DFT results

hexagonal GaNiO3 [P63/mmc], ε_biax = +0.5% in the (11-20) plane / PBEsol / strain normal to the (11-20) plane: -0.587 %
trigonal C4HfSn2Ti [P3m1], ε_biax = -2% in the (11-20) plane / r2SCAN / strain normal to the (11-20) plane: 1.666 %
In2Al4P3Sb3 [P3m1], -3% biaxial strain in the (11-20) plane / r2SCAN / strain normal to the (11-20) plane: 2.214 %
hexagonal Mg3BN3 (magnesium boron nitride) [P63/mmc], ε_biax = +0.5% in the (11-20) plane / HSE06 / strain normal to the (11-20) plane: -0.432 %
NiCuSb2 [P-3m1], +1% biaxial strain in the (11-20) plane / r2SCAN / strain normal to the (11-20) plane: -0.882 %
hexagonal Ag5Sr [P6/mmm], ε_biax = -1.5% in the (11-20) plane / r2SCAN / strain normal to the (11-20) plane: 1.881 %
trigonal In7Sn2 [P-31m], ε_biax = +1.6% in the (11-20) plane / r2SCAN / strain normal to the (11-20) plane: -1.127 %
wurtzite gallium phosphide [P63mc], ε_biax = +1% in the (11-20) plane / r2SCAN / strain normal to the (11-20) plane: -0.483 %
trigonal ZnS (zinc sulfide) [P3m1], ε_biax = -2% in the (11-20) plane / r2SCAN / strain normal to the (11-20) plane: 1.690 %
wurtzite CdTe [P63mc], -0.75% biaxial strain in the (11-20) plane / r2SCAN / strain normal to the (11-20) plane: 0.784 %
Ti2CuAg3 [P-6m2], +1.5% biaxial strain in the (11-20) plane / r2SCAN / strain normal to the (11-20) plane: -1.348 %
hexagonal PtSb2Zr6 [P-62m], ε_biax = +2.4% in the (11-20) plane / r2SCAN / strain normal to the (11-20) plane: -1.948 %
trigonal IO6PtRb [P312], ε_biax = -0.8% in the (11-20) plane / r2SCAN / strain normal to the (11-20) plane: 0.534 %
trigonal AuInNiSn [P3m1], ε_biax = +1.5% in the (11-20) plane / r2SCAN / strain normal to the (11-20) plane: -1.941 %
hcp lutetium, ε_biax = +3% in the (11-20) plane / r2SCAN / strain normal to the (11-20) plane: -1.630 %
Na2ThAs2 [P-3m1], +1.2% biaxial strain in the (11-20) plane / HSE06 / strain normal to the (11-20) plane: -0.638 %